Calculated properties

(1 1 0) tetragonal Co2AlSi surface (space group P4/mmm, #123), t_film = 11.4 Å / DFT (LDA) / D(E) averaged from about 0.2 eV below to about 0.2 eV above EF: 0.595 states/eV per atom
berndtite (SnS2) (space group P-3m1, #164), substitutional Li on the Sn site (Li(Sn)), doped with 25% lithium / hybrid DFT (HSE06) / calculated maximum gap around the Fermi energy: 1.056 eV / calculated gap between the highest occupied and lowest unoccupied levels: 0.000 eV [experiment: undoped SnS2 (hexagonal, P-3m1): band gap = 2.22 eV (300 K)]
(1 0 0) monoclinic FrAsSe3 surface (space group P21, #4), t_film = 19.8 Å / rMS-RPBEl (remark: doubtful: it includes the strain energy of another functional's geometry) / specific surface energy: 0.2 J/m²
tetragonal Ca5Zn4Ga (space group P4/mmm, #123) / DFT-PBEsol / ΔHf: -0.3 eV/atom